Simulation summary

When B1 CaO (-3.6% (110) biaxial strain, out-of-plane dimension fixed) is calculated with HSE (remark: doubtful), the elastic strain energy is 34.54 meV/atom.

When barium cadmium oxide (BaCdO2) (P4/mmm) is calculated with r²SCAN, the crystal density is 6.701 g cm⁻³, the avg. NN distance rNN is 2.572 angstrom, the lattice parameter along the a axis is 3.684 angstrom, the c-axis length is 5.144 angstrom and the average distance from the Cd site to its 6 nearest neighbors is 2.594 angstrom.

When V2MnBaAgNaO8 (P3m1) is calculated with r²SCAN, the largest atomic spin magnetic moment is 4.392 Bohr magnetons.

When a 2D slab of cobalt iodide (CoI2) is calculated with r²SCAN, the largest atomic spin magnetic moment is 2.509 Bohr magnetons, the density of states N(E) averaged over approximately EF ± 0.2 eV is 2.288 states/eV per atom and the near-EF spin polarization is -81.80 %.

When Dy2BiO2 (I4/mmm) (at 2.5 GPa) is calculated with r2SCAN+SOC, the calculated bandgap energy is 0.00 eV. Measurements on Dy2BiO2 (ThCr2Si2 type, I4/mmm) at ambient pressure find a band gap of 0 eV (a metal, no gap).

We ran rSCAN on Bi2Sb2STe5 (R3m) and found that its average electron effective mass is 0.27 m_e.

When intermetallic SrPtGa6 (P4/mmm) is calculated with MACE-MPA-0 (machine-learned potential), the mean atomic volume is 20.3 Å³ per atom.

When Ga6InN2As5 (Cm) is calculated with WC, the calculated bandgap energy is 0.00 eV.

We ran PET-MAD-S 1.6 (machine-learned potential) on Ag2SiTe3 (Imm2) (uniaxially strained by +0.75% along [100]) and found that its elastic strain energy is 0.079 meV/atom and its uniaxial stress (tension positive) is 0.159 GPa.

When zirconium titanium oxide (ZrTi3O8) (Pm) (uniaxially strained by -1.2% along [010]) is calculated with r²SCAN, the mean atomic volume is 12.0 Å³ per atom.

When Ge3Se4 (C2/m) is calculated with MS-B86bl, the density of states N(E) averaged over approximately EF ± 0.2 eV is 0.357 states/eV per atom.

When PbInIO6 (P312) is calculated with GGA-PBEsol, the bulk modulus B0 is 92 GPa.

We ran PET-OMat-S (machine-learned potential) on In3Al2Sb4As (Imm2) and found that its Debye temperature from elastic constants is 223.7 K.

We ran r²SCAN on cesium rubidium palladium silicide (CsRbPdSi2) (P3m1) and found that its average electron effective mass is 0.36 m_e.

When C4H4N6O5 (P2_1/c) is calculated with HSE06+D3 (remark: doubtful), the orientationally averaged effective hole mass (harmonic average) is 4.028 m_e.

When AlB2-type CrB2 is calculated with PBEsol+DMFT, the long-time d-shell moment in the paramagnet (maximum over sites) is 0.810 Bohr magnetons, the maximum short-time (τ = 0) d-shell moment is 2.030 Bohr magnetons and the quasiparticle mass enhancement is 1.964.